crystal  system  functional  remark  log10 of the forward rate coefficient in s⁻¹ at 200 °C  log10 of the forward rate coefficient in s⁻¹ at 300 °C  log10 of the forward rate coefficient in s⁻¹ at 400 °C  log10 of the reaction probability per incident gas molecule at 300 °C
reaction Rh(acac)(cod)* → Rh(acac)* + cod* on Rh(111) precovered with 15.9 Zn per nm²  1.57 nm² cell, acac: acetylacetonate, cod: 1,5-cyclooctadiene  harmonic transition-state theory on optB88-vdW//rev-vdW-DF2  the same calculation in rev-vdW-DF2 missed its lab check on clean surfaces' barriers; only an estimate, as no saddle converged; may be too fast, as any rise to the separated fragments isn't counted  0.2  2.7  4.5  -6.2